We ran hybrid DFT (HSE06) on In3Tl2KTe2Se4 (space group I4/mcm) and found that its calculated bandgap energy is 1.50 eV. When an interstitial H atom in AlBe2AgTe4 (space group I-42m) is calculated with the study of a defect (r2SCAN+rVV10, against HSE06's band edges), the mid-gap defect formation energy in the most favourable chemical-potential limit is 1.36 eV.